DFT results

When Li₉PN₂ (R-3m, no. 166) is calculated with LDA (remark: doubtful: it includes the strain energy of another functional's geometry), the energy of mixing ΔE_mix (reference states: Li₃N and Li₃P, both in space group P6/mmm) is 60.70 meV/atom.